- Cs₂KBr₃ (space group P3̄m1): r²SCAN (remark: without LO-TO splitting) highest-frequency Γ mode without LO–TO splitting 126 cm^-1
- Zr2Sn (space group P4/nmm): PET-OMat-S (machine-learned potential) highest Γ-point phonon frequency of the simulation cell 234.3 cm^-1